Calculated properties

Crystal & Symmetry & Functional & E_form [eV atom⁻¹] \\
\hline
HfTiZnIn & P4mm & MS-B86bl & -0.2 \\